Computed values

* NbRbOI4 in #2: r²SCAN+D3(BJ) average volume per atom 33.4 Å^3/atom
* Al3Zn3As2PS3 in #8: r2SCAN meta-GGA average volume per atom 20.8 Å^3/atom